{"compound": "AuMgPdZn₅", "space_group": "C2/m, no. 12", "method": "DFT-r2SCAN", "mean distance from Pd to its 11 nearest neighbours [Å]": 2.719, "mean distance from Au to its 11 nearest neighbours [Å]": 2.739}